Calculated properties

formula; system; functional; remark; result
single H trapped at an O vacancy in amorphous In–Sn–O with an In:Sn cation ratio of 9:1; mean value over the sites; DD-PBE0; "a learned potential made the glass; not checked against measurements; in r2SCAN it would probably ionise first at most sites"; "lowest elementary-step barrier for H leaving a metal to become a hydroxyl, charge +1 1.35 eV; smallest activation energy for an elementary H jump between metal cations, charge state +1 1.41 eV"
interstitial O in amorphous In-Zn oxide (In:Zn = 1:5); mean over sites; HSE06 (relaxed in HSE06); "a learned potential made the glass; not checked against measurements; it may sooner change its charge at most sites; a lower hop is often missed"; "lowest single-hop barrier (charge -2, the spare oxide ion moves on) 1.14 eV; lowest single-hop barrier (charge 0, the O-O bond passes to another pair of O) 1.38 eV"